Simulation summary

A surface Hf atom (bonded to 6 O, and to Se of the adsorbate; 3.3 Å below the adsorbate-free surface's top heavy atom) beside intact adsorbed H2Se on amorphous HfO2 with 6.7 OH per nm² (coverage 0.84 per nm²) was studied in r²SCAN+rVV10 (remark: one small patch, and a learned potential made the glass), where its shortest bond length Hf-O equals 1.98 Å, its longest bond length Hf-O equals 2.26 Å and its bond length Hf-Se (to the adsorbate) equals 3.19 Å.